{"formula": "O5 Sb1 Ta1", "sg": "Cmmm", "xc": "revPBE", "conduction-band effective mass [m₀]": 0.25}
{"formula": "O4 Si1 Ti1", "sg": "C2/m", "case": "+3% uniaxial strain along [010], other dimensions held", "xc": "r²SCAN", "conduction-band effective mass [m₀]": 1.37}
{"formula": "O10 Sn3 Ti2", "sg": "Cmmm", "case": "+3% shear strain between [001] and [010]", "xc": "PBE", "conduction-band effective mass [m₀]": 0.76}
{"formula": "La3YO6", "sg": "R-3", "xc": "PBE", "conduction-band effective mass [m₀]": 0.60}
{"formula": "Bi1 Cl1 Mn1 S2", "sg": "C2/m", "xc": "BLYP+U", "conduction-band effective mass [m₀]": 0.47}
{"formula": "Mg2GeSiN4", "sg": "Pc", "case": "+1.2% uniaxial strain along [100]", "xc": "PBE", "conduction-band effective mass [m₀]": 0.29}
{"formula": "Al1 In1 N4 Sc1 Y1", "sg": "Cm", "xc": "PBE", "conduction-band effective mass [m₀]": 0.43}
{"formula": "Hf1 Lu2 O7 Si1", "sg": "Cm", "xc": "PBEsol", "conduction-band effective mass [m₀]": 0.44}
{"formula": "Hf1 Pt1 S4", "sg": "P2/m", "xc": "LDA", "conduction-band effective mass [m₀]": 0.42}
{"formula": "In1 O3 Sc1", "sg": "R32", "xc": "vdW-DF-cx", "conduction-band effective mass [m₀]": 0.35}
{"formula": "B2 Te5", "sg": "I4/m", "xc": "RPBE", "conduction-band effective mass [m₀]": 0.53}
{"formula": "ordered Mg0.875Zn0.125O", "sg": "Cmmm", "case": "-1.5% uniaxial strain along [100]", "xc": "PBE", "conduction-band effective mass [m₀]": 0.35}
{"formula": "Cl5 O4 Re2", "sg": "P1", "case": "-0.75% biaxial strain in the (001) plane", "xc": "rev-vdW-DF2", "remark": "doubtful", "conduction-band effective mass [m₀]": 4.26}
{"formula": "ordered Cd0.8Hg0.2Te", "sg": "Imm2", "xc": "LDA", "conduction-band effective mass [m₀]": 0.03}
{"formula": "ordered Ge1.5Si1.5N4", "sg": "P-6", "case": "+1.6% biaxial strain in the (0001) plane, other dimensions held", "xc": "PBEsol", "conduction-band effective mass [m₀]": 0.35}
{"formula": "ordered HfS0.5Se1.5", "sg": "Cm", "xc": "rev-vdW-DF2", "remark": "doubtful", "conduction-band effective mass [m₀]": 0.45}